formula; symmetry; case; functional; remark; result
D023 Pd3In; -; -; HSE06; -; lowest optical-branch frequency at the BZ center (negative for an imaginary mode) 101.6 cm^-1
Pd3InSn2; Cmmm; -; HSE06; -; calculated bandgap 0.00 eV
BeHg3S2Se2; Fmm2; (001)-plane biaxial strain: -2%; vdW-DF-cx; -; cell volume per atom 23.6 Å3/atom
AuSn2In; P4/mmm; -; r²SCAN; -; "volumetric mass density 9.518 g/cm³; ⟨dNN⟩ 3.198 Å; lattice constant a 4.701 Å; unit-cell parameter c 4.335 Å; average Sn-site bond length (12 nearest neighbors) 3.240 Å"
La2Al2Te; R-3m; -; r²SCAN; -; ρλ product along [001] 37.41 10⁻¹⁶ Ω m²
Cs2Rb2TeHI; Imm2; -; r2SCAN+D3(BJ); doubtful: it includes the strain energy of another functional's geometry; enthalpy of mixing ΔH_mix from the I4mm end members Cs4TeHI and Rb4TeHI 8.163 meV per atom
CdZnSeTe; Pmm2; -; HSE06; -; calculated bandgap 1.45 eV
TaCrMn; Imma; -; r2SCAN+rVV10; -; cell volume per atom 13.5 Å3/atom
CsRb3Au2Bi2; Pm; -; MACE-MPA-0+D3(BJ) (machine-learned potential); -; bulk elastic modulus 17 GPa
AuPt2Zn; P4/mmm; -; r²SCAN; -; cell volume per atom 15.4 Å3/atom
InAl3N4; R3m; +3.6% biaxial strain in the (0001) plane, other dimensions held; r²SCAN; -; "energy relative to the unstrained structure 39.18 meV per atom; average in-plane stress (σxx + σyy)/2 (tensile > 0) 14.11 GPa"
Hg2Zn3S3Se2; R3m; -; r²SCAN; -; "lowest optical-branch frequency at the BZ center (negative for an imaginary mode) 20.24 cm^-1; average κL at room temperature 1.147 W m⁻¹ K⁻¹; κ_lat ⊥ c at room temperature 1.544 W m⁻¹ K⁻¹; direction-averaged lattice contribution to the thermal conductivity at room temperature with every element isotopically pure 1.165 W m⁻¹ K⁻¹"
CaB2SiO6; R-3; -; HSE06; -; calculated lowest direct bandgap 8.018 eV
Au5Ni; P4/mmm; -; LDA; -; E_form 0.02 eV/atom
ScPt2Ga; P6_3/mmc; -; r²SCAN; -; calculated bandgap 0.00 eV
SrCd2N2; P-3m1; at the lattice parameters of SrCa2N2; TPSSh; doubtful: the k-mesh, or the interpolation on it, may be too coarse; calculated bandgap 0.23 eV